1. C on Si's site with added H near the interface of nitrided SiO2 on 4H-SiC(11-20), depth 2.3 Å in 4H-SiC, interface 1: HISS (remark: one site in one model; the passivant doesn't stay bonded at the defect; the same calculation in HSE06 missed its lab check) +1/0 CTL referenced to the 4H-SiC VBM 1.89 eV, 0/-1 CTL referenced to the 4H-SiC VBM 2.93 eV
2. amorphous phase of In-Ga-Zn-O with 4:1:1 cation stoichiometry, O atom (bonded to 3 In and 1 Ga; 3.39 Å from the defect) at interstitial H (charge +1; as a hydroxyl; nearest metals Ga at 2.3 Å, Ga at 2.6 Å, In at 2.7 Å, Zn at 3.2 Å and In at 3.2 Å): LAK on r2SCAN geometries (remark: such values missed their lab check; a learned potential made the glass) NQCC C_Q for ¹⁷O -2.02 MHz
3. organosilicate glass (SiCOH) with 25% of its bridges as Si-CH2-Si (Si32C16O48H32 model), reaction Si-C + HBr → Si-Br + H-C of one molecule with one Si-C bond, one site picked for a low-lying TS, d(Si–C) = 1.87 Å, attacked Si bound to 2 O + 2 C, leaving C to 2 H + 2 Si, ∠Si–C–X = 108°, 108°, 120°: r2SCAN+rVV10 (remark: barely checked against measurements; the glass is a bond-switching model; probably about 0.2 eV too low, to judge by coupled cluster on molecules) reaction barrier measured from the free molecule and the empty glass 0.96 eV, activation energy Ea from the lowest-energy pre-reaction state at the bond 1.14 eV
4. polar o-ZrO2 with 6.25% of the cations replaced by Mg and 3.12% of the O sites left vacant as compensation, (001) thin film, in-plane biaxial strain 0%, one Zr30Mg2O62 quasirandom supercell, homogeneous ferroelectric switching with the path passing through the tetragonal polymorph: HSE06 on r2SCAN+rVV10 geometries (remark: the polar phase is strongly distorted) calculated energy gap (at the transition state) 5.44 eV
5. amorphous In-Ga-Zn oxide (In:Ga:Zn = 1:4:1), metal with a share of the trapped electrons at an O vacancy (charge 0): r²SCAN (remark: such values missed their lab check; a learned potential made the glass; some sites include a lasting rearrangement of the glass) upper end of the range of unsigned ⁷¹Ga quadrupole couplings C_Q at 44 such gallium sites 35.5 MHz, 1σ spread in the absolute ⁷¹Ga quadrupole coupling constant C_Q across 44 sites where the atom is Ga 6.6 MHz, average magnitude of ⁷¹Ga C_Q in GaO_3 environments (34 sites) 22.8 MHz, average magnitude of ⁷¹Ga C_Q in GaO_4 environments (10 sites) 14.2 MHz
6. hydroxyl-terminated monoclinic HfO2 (-111) (terminal OH: 2.3 nm⁻², bridging OH: 2.3 nm⁻², H2O: 2.3 nm⁻²), surface O atom (bonded to Hf, and to C of the adsorbate; accepting an H bond from O; 0.2 Å above the adsorbate-free surface's top heavy atom) beside reacted hexafluorobutadiene (split into F (on Hf) and C4F5 (on O)), surface coverage 0.76 nm⁻²: HSE06 ΔSCF on r2SCAN+rVV10 geometries (remark: its lab check passed, but had no case like this; other products may be lower) O 1s core ionization energy (relative to the vacuum level of the surface with no adsorbate, calibrated using one experimental peak) 536.68 eV, O 1s chemical shift referenced to the substrate's own O 1s line 1.96 eV
7. an extra B atom in amorphous Ta2N, in one cell, at the most stable site, with nearby atoms Ta 2.30, Ta 2.33, Ta 2.40, Ta 2.42, Ta 2.43, Ta 2.44, Ta 2.56, Ta 2.62 Å away: r²SCAN (remark: a most stable site has a host atom moved to another place, and a lower one may have been missed; a learned potential made the glass) lowest of the three local vibrational mode (LVM) frequencies of B in the frozen host 489 cm^-1, intermediate of the three vibrational eigenfrequencies of the B atom in a static host 515 cm^-1, B vibrational frequency (frozen host, highest of three modes) 611 cm^-1
8. transition state of the gas-phase ligand exchange Rh(acac)(cod) + AlI3 → Rh(cod)I + Al(acac)I2, singlet path, step 2 of 2; acac: acetylacetonate, cod: 1,5-cyclooctadiene: ωB97X-D3(BJ) scissile Rh–O bond distance 2.15 Å, rhodium-oxygen bond order from Mayer analysis for the bond that the reaction breaks 0.24, scissile Al–I bond distance 2.58 Å, aluminum-iodine bond order from Mayer analysis for the bond that the reaction breaks 0.75, Rh-I internuclear distance for the bond formed in going from reactants to products 2.71 Å, Rh-I Mayer bond order (bond formed by the reaction) 0.56
9. amorphous Zr2Al2O7, one H2 molecule, at one cell's lowest site, centred 2.57 Å from the nearest atom of the undisturbed glass, closest contact H to O 2.24 Å: r2SCAN+rVV10 (remark: not checked against measurements; a learned potential made the glass; for the intact gas, which may also react with the glass) insertion energy (from the gas phase, negative when bound) 0.02 eV, ZPE correction to E_sol 0.13 eV
10. gallium zinc oxide (amorphous, 5 Ga per 1 Zn), O atom (bonded to 3 Ga; 2.71 Å from the defect) at an O vacancy with one H 2.1 Å away (charge -1; as H on metal; the missing O was bonded to 3 Ga; the metals nearest to the vacant site are Ga at 1.5 Å, Ga at 1.6 Å, Ga at 2.1 Å, Ga at 3.2 Å and Zn at 3.3 Å): HSE06 on r2SCAN geometries (remark: such values missed their lab check; a learned potential made the glass; metals trap two of the electrons) NQCC C_Q for ¹⁷O 5.41 MHz
11. indium zinc oxide (amorphous, 1 In per 3 Zn), O atom (of a hydroxyl; neighbours Zn at 2.05 Å (which has 4 O), In at 2.23 Å (6 O), In at 2.27 Å (4 O); H at 0.974 Å; 0.97 Å from the defect) at interstitial H (charge -1; as a hydroxyl; nearest metals In at 2.6 Å, Zn at 2.7 Å, In at 2.7 Å, Zn at 2.9 Å and Zn at 2.9 Å): LAK on r2SCAN geometries (remark: such values missed their lab check; a learned potential made the glass; it may ionize in a larger cell; metals trap two of the electrons, and in HSE06 such forms are almost never as stable as charge +1; includes a lasting rearrangement of the glass) NQCC C_Q for ¹⁷O -6.17 MHz, asymmetry ηQ of the quadrupole coupling tensor 0.19
12. 4H-SiC (P63mc), B on Si's site next to Be on Si's site, 4H polytype, charge -1, C1 symmetry, local vibrational mode: the 2nd highest of 3, mostly of atoms other than the defect's B and Be, in a phonon gap: PBEsol at r2SCAN's lattice (remark: its lab check passed, but had no case like this) ν_harm 704 cm^-1
13. bare GeO2(110) in the rutile structure, ordered monolayer of the amine C10H6F17N (R-NH2 → RNH2*, R = 1H,1H,2H,2H-perfluorodecyl), areal density 3.74 nm⁻², 2-molecule supercell: optB88-vdW on rev-vdW-DF2 geometries (remark: not checked against measurements; sensitive to the slab's thickness) average reaction energy per adsorbate (uncoated surface and gas as reference, negative = favourable) -2.68 eV
14. hydroxylated wurtzite ZnO(0001) (5.6 bridging OH per nm²) with adsorbed SiHCl3, molecular adsorption, coverage 0.92 nm⁻²: r2SCAN+rVV10 (remark: not checked against measurements; the slab has an unscreened polarization field; at best metastable, as a reacted form is lower in r2SCAN+rVV10; a bond of the surface opens) adsorption energy (negative if bound) -1.79 eV
15. Ta (Im-3m), He trapped at a vacancy, He next to 14 Ta, including the vacancy's formation, He taken from He gas: PBEsol on rescaled r2SCAN geometries (remark: not checked against measurements) E_sol (no ZPE) 4.92 eV, dissolution energy with r2SCAN zero-point correction 4.96 eV
16. elementary step C2H2_ad → 2 CH_ad on Al-terminated Ni2Al3(10-11): harmonic transition-state theory on optB88-vdW//rev-vdW-DF2 (remark: the same calculation in rev-vdW-DF2 missed its lab check on barriers) log10 kf(200 °C) in s⁻¹ -6.8, log10 kf(300 °C) in s⁻¹ -3.3, log10 kf(400 °C) in s⁻¹ -0.8, log10 of the backward rate constant in site⁻¹ s⁻¹ at 300 °C and unit coverages -16.3, log₁₀ of the surface reaction probability per collision from the gas phase at 300 °C 0.0
17. indium zinc oxide (amorphous, 1 In per 2 Zn), O atom (bonded to 1 In and 3 Zn; 3.04 Å from the defect) at interstitial H (charge +1; as a hydroxyl; nearest metals Zn at 2.3 Å, Zn at 2.5 Å, Zn at 2.5 Å, In at 2.6 Å and Zn at 2.7 Å): r²SCAN (remark: such values missed their lab check; a learned potential made the glass) NQCC C_Q for ¹⁷O -2.52 MHz, asymmetry ηQ of the quadrupole coupling tensor 0.83
18. aqueous-phase acidic hydrolysis of the silicon–nitrogen bond by H3O⁺ in silicon nitride modeled as the SiF3-NHSi(OH)3 cluster, with 3 extra explicit water molecules and 1 M etchant, via an associative route: ωB97M-V/SMD//B3LYP-D4 (remark: this method missed its lab check) Eel(reactant complex) − Eel(separated reactants) -41.6 kJ/mol, electronic energy of transition state 1 (silicon–oxygen bond formation) referenced to the infinitely separated reactants -31.6 kJ/mol, Eel(INT1, adduct) − Eel(separated reactants) -39.5 kJ/mol, TS2 electronic energy (H transfer, vs. free reactants) -18.1 kJ/mol, electronic energy of the adduct intermediate IM2 with respect to the separated reactants -31.4 kJ/mol, electronic energy of TS3 (H transfer) relative to the separated reactants -21.2 kJ/mol
19. O at the Σ9 (114)[1-10] symmetric tilt boundary in face-centred cubic Ir, solute in place of Ir, solute density per area 3.19 nm⁻²: PBEsol + Landauer transport (remark: the same calculation in r2SCAN missed its lab check on pure metals' clean boundaries; a lower structure may exist; may not be converged) excess specific resistance relative to the clean boundary 0.145 fΩ m², RA product 0.688 fΩ m², mean electron reflection probability 58.7 %, area-normalized Landauer conductance 0.8530 ×10¹⁵ S/m²
20. amorphous SiO2 with 1.4 free OH groups per square nanometre, reaction Si(tfac)3* + Htfac(g) → Si(tfac)4* + H* (on O) (tfac = trifluoroacetylacetonate) at a top Si atom (originally bonded to 4 O), periodic surface cell, 1.45 nm² in area: HSE06-D3(BJ)//r2SCAN+rVV10 (remark: not checked against measurements; a state may be metastable; another Si also takes a fifth neighbour, which the equation doesn't show; crowded by its periodic images; one patch of a glass that a learned potential made; the site is in a strained three-membered ring; the surface is metastable, as it has a lower form) ΔE_uptake of the ligand -0.65 eV
21. reaction Cu(Me-amd)* + H* → Cu* + HMe-amd* on θ-CuAl2(101), HMe-amd: N,N'-dimethylacetamidine, Me-amd: N,N'-dimethylacetamidinate: non-spin-polarized r2SCAN+rVV10//rev-vdW-DF2 (remark: the same calculation in rev-vdW-DF2 missed its lab check; these minima needn't be the lowest) intrinsic forward barrier from the minimum immediately before the transition state 1.138 eV, reverse barrier height measured from the first local minimum past the saddle point 0.765 eV
22. a Ga vacancy near the interface of SiO2 on the polar faces of GaN, 5.9 Å into the GaN from interface 1, the Ga face, (0001), of GaN against SiO2, at a site bonded to 4 N: HSE06 (remark: one site in one model; the defect moves or rebonds away from this site; not converged with the cell's size; an unsure charge correction; a broken-symmetry spin state; this method missed its lab check) disproportionation energy U_eff for 2 D^q → D^(q+1) + D^(q−1), q = +2 0.16 eV
23. the reaction CH3C(CH2)N* → CH3C(CH)N* + H* on Ni/Si-terminated NiSi(010) (axes b < a < c): rev-vdW-DF2 C-H separation at the saddle point for the dissociating bond 1.80 Å, ν_imag of the transition state (magnitude, slab frozen) 795 cm^-1, q_Bader(ads) at the TS -1.57 e, change in forward activation energy on including zero-point energy -0.16 eV
24. bare In0.5Ga0.5As(110), O atom (bonded to Mo) of intact adsorbed MoO2Cl2, coverage 0.69 per nm²: r2SCAN on r2SCAN+rVV10 geometries (remark: the alloy is an ordered stand-in; less sure, as electrons probably drifted into a level that the hole pulls down) Bader atomic charge q(O) in the core-hole final state, hole charge counted -0.53 e, core-hole-induced increase in the adsorbate's Bader electron count (overestimates CT) 0.59